LDA run on SiGe5N8 [Cc] finished: energy of formation = -0.64 eV per atom
MACE-MPA-0 (machine-learned potential) run on rhombohedral Ba3Be3AsP2H3 [R3] finished: volume = 18.1 Å³ per atom